Q: What does HISS give for the point defect Sr_{Hf} in baddeleyite-type HfO2 (total magnetic moment 1 μB for q = -1 and 0 μB for q = -2) (remark: one charge is never the lowest (negative U); the host also self-traps holes; such values missed their lab check)?
A: The vertical emission energy for radiative hole capture at charge state -2 is 0.13 eV and the E_opt (vertical), hole photoionization to the valence band from charge -1 is 3.34 eV.

Task: estimate the DFT (r2SCAN) result for S on N's site in beta-Si3N4 (space group P63/m) (on the N site with 3 Si neighbours at a mean 1.73 Å, net spin 1 μB at charge 0 and 0 μB at charge -1) (remark: one charge is never the lowest (negative U); such energies were too low in their lab check).
Answer: vertical luminescence energy for conduction-band electron capture, initial defect charge 0 0.57 eV, Franck-Condon photoionization energy for electron release from charge -1 3.12 eV, vertical emission energy for radiative hole capture at charge state -1 1.87 eV and E_opt (vertical), hole photoionization to the valence band from charge 0 4.41 eV

Task: estimate the DD-r²SCAN result for S_{Si}-Ni_{i} in c-Si (total spin moment of 0 μB in the 0 charge state and 1 μB in the -1 charge state, with a metastable structure in the 0 charge state) (remark: it has rearranged away from the named sites; such values missed their lab check).
Answer: vertical luminescence energy for conduction-band electron capture, initial defect charge 0 0.34 eV, Franck-Condon photoionization energy for electron release from charge -1 0.54 eV, vertical emission energy for radiative hole capture at charge state -1 0.61 eV and E_opt (vertical), hole photoionization to the valence band from charge 0 0.81 eV